First-principles data

[optB86b-vdW on r2SCAN geometries] W2C (space group P-31m), Mg in solid solution, rich limits set by the pure elements or spontaneous vacancies, ignoring other compounds (remark: the same calculation in r2SCAN missed its lab check): activation energy for W-vacancy-mediated diffusion at equilibrium under W-rich conditions, referenced to the most stable site = 4.73 eV, equilibrium activation energy for diffusion by the W vacancy mechanism, relative to its most stable site (C-rich limit) = 4.65 eV